## Cs$_{3}$Ce$_{2}$TbS$_{6}$ [C2/m]
r2SCAN+rVV10 results
m$_{e}$* at 6° from the ab-plane normal: 0.63 m₀
effective electron mass m*$_{e}$ (⊥ to that direction): 0.58 m₀

## Zn2CoTeO6 [C2/c]
r2SCAN+U results
conduction-band effective mass at 13° from [10−1]: 0.30 m₀
electron effective mass m$_{e}$* along the b direction: 0.32 m₀
conduction-band effective mass at 19° from [101]: 0.33 m₀

## LiGaPo2 [I-42d]
r2SCAN+rVV10 results
in-plane (ab) electron effective mass: 0.14 m₀
c-axis electron effective mass: 0.13 m₀

## CsNaSnO3 [Cmcm]
r2SCAN results
c-axis electron effective mass: 0.33 m₀
electron effective mass m$_{e}$* along the b direction: 0.42 m₀
electron m* (∥ a): 0.48 m₀

## RbBrCl [I4/mmm]
r2SCAN+rVV10 results
in-plane (ab) electron effective mass: 6.3 m₀
c-axis electron effective mass: 0.58 m₀

## KGe2Cl5 [I4/mcm]
r2SCAN+rVV10 results
in-plane (ab) electron effective mass: 0.31 m₀

## AgHgF$_{3}$ [R3c]
r2SCAN results
in-plane (ab) electron effective mass: 0.37 m₀
c-axis electron effective mass: 0.54 m₀

## Ba2CeF8 [C2/m]
r2SCAN results
electron effective mass m$_{e}$* along the b direction: 9.9 m₀

## C16H28Cl2Pt [P-1]
r2SCAN+rVV10 results
electron effective mass at 19° from the b axis: 6.9 m₀
conduction-band effective mass at 32° from [1−11]: 14 m₀
conduction-band effective mass at 5° from [10−1]: 18 m₀

## Tl$_{2}$MoF$_{6}$ [P-3m1]
r2SCAN+U results
in-plane (ab) electron effective mass: 17 m₀
c-axis electron effective mass: 5.6 m₀

## Ba$_{2}$As$_{2}$O$_{5}$ [P2$_{1}$/c]
r2SCAN results
m$_{e}$* at 6° from the ab-plane normal: 0.65 m₀
conduction-band effective mass at 6° from the a axis: 1.1 m₀
electron effective mass m$_{e}$* along the b direction: 3.1 m₀

## Ba2SrNpO6 [P21/c]
r2SCAN results
m$_{e}$* (17° from a*): 22 m₀